1. amorphous germanium-tellurium-selenium (16 at.% Ge, 9 at.% Te and 75 at.% Se): r2SCAN+rVV10 (remark: a learned potential made the glass; this method failed its lab check; its conductivities tend to be low) thermal conductivity (Allen-Feldman, 300 K) 0.132 W/mK, thermal diffusivity a (T = 300 K) 0.105 mm²/s
2. amorphous Hf31.7Si1.7O66.7: r2SCAN+rVV10 (remark: a learned potential made the glass; this method failed its lab check; its conductivities tend to be low) thermal conductivity (Allen-Feldman, 300 K) 0.814 W/mK, thermal diffusivity a (T = 300 K) 0.326 mm²/s